PET-OMat-S (machine-learned potential) predicts that Mn₃Co₃Ga₂N₂ (Pmmm) (biaxially strained by -3% in the (100) plane, cell otherwise fixed) has an E(ε) − E(0) of 28.15 meV per atom and an average in-plane normal stress (+ tensile, − compressive) of -15.71 GPa.
LDA gives ScGe₂SbTe₅ (P3m1) ((0001) in-plane biaxial strain of +2.4%) an E(ε) − E(0) of 8.299 meV per atom and an average in-plane normal stress (+ tensile, − compressive) of 2.038 GPa.
MACE-MPA-0+D3(BJ) (machine-learned potential) predicts that Al6PAs3Sb2 (Pmm2) (+2.4% uniaxial strain along [010]) has an E(ε) − E(0) of 3.462 meV per atom and a stress along the uniaxial loading direction (positive for tension) of 1.909 GPa.
PBE predicts that rhombohedral LaAlO3 (R-3c) (+0.8% uniaxial strain along [1-100]) has an E(ε) − E(0) of 0.528 meV per atom and a stress along the uniaxial loading direction (positive for tension) of 2.204 GPa.
PBEsol predicts that Cd₂SSe (P4̄m2) ((001) in-plane biaxial strain of +3%) has an E(ε) − E(0) of 6.032 meV per atom and an average in-plane normal stress (+ tensile, − compressive) of 1.251 GPa.
GFN1-xTB (tight binding) gives SnSi₄C₅ (P3m1) ((0001) in-plane biaxial strain of +0.75%) an E(ε) − E(0) of 1.973 meV per atom and an average in-plane normal stress (+ tensile, − compressive) of 3.580 GPa.
MACE-MPA-0+D3(BJ) (machine-learned potential) gives trigonal tellurium (+1.5% strain applied along the [112̄0] axis) (remark: doubtful: it relaxed to a cell whose proportions differ from the given one's by over 8%) an E(ε) − E(0) of 0.417 meV per atom and a stress along the uniaxial loading direction (positive for tension) of 0.284 GPa.
PET-MAD-S 1.6 (machine-learned potential) predicts that Ba₂LaTaO₆ (C2/m) ((001) in-plane biaxial strain of +2%) has an E(ε) − E(0) of 6.685 meV per atom and an average in-plane normal stress (+ tensile, − compressive) of 3.313 GPa.